| Formula | Space group | Theory | Remark | top zone-centre optical mode [cm⁻¹] |
|---|---|---|---|---|
| CuPTe3 | P4_2/mnm | MACE-MPA-0 (machine-learned potential) | without LO-TO splitting | 304 |